Computed values

formula; space group; method; result; measured
trigonal BaPbSn intermetallic; P-3m1, no. 164; r2SCAN+rVV10; cell volume per atom 36 Å3/atom; -
tetragonal Li2AuSn2 intermetallic; I4_1/amd, no. 141; r2SCAN; "solar absorptivity of a planar surface 45 %; −Re(ε)/Im(ε) at a wavelength of 633 nm 0.00; reflectance at 633 nm 35 %; daylight transmittance at a film thickness of 10 nm 45 %; difference in reflectivity between polarization directions at a wavelength of 633 nm 12 points; Ep,mid/Ep,max of the three principal plasma energies 1"; -
orthorhombic CaGe2O5; Pbam, no. 55; r2SCAN; static dielectric constant κ 10; CaGe2O5 (phase not stated): static permittivity 10.9 (ceramic, at 10 GHz)
orthorhombic CaI2 (calcium iodide); Pnnm, no. 58; r2SCAN+rVV10; "mass density 4.02 g cm⁻³; signed distance to the hull of all other phases (positive above) 34 meV atom⁻¹; E_coh per atom 3.52 eV/atom"; CaI2 (P-3m1): density 3.956 g/cm³, cohesive energy 3.248 eV per atom